Hᵢ in Zr₇N₈ [P1̄] was studied in DFT-r2SCAN, where its Δμ_tot of the cell upon incorporation of a single H atom equals 0.00 Bohr magnetons.